According to r²SCAN+rVV10, RbSiHSe$_{3}$ (C2/m, no. 12) has a mean Bader charge (Rb) of 0.84 e, a mean Bader charge (Si) of 2.25 e, a mean Bader charge (H) of 0.12 e and a mean Bader charge (Se) of -1.07 e.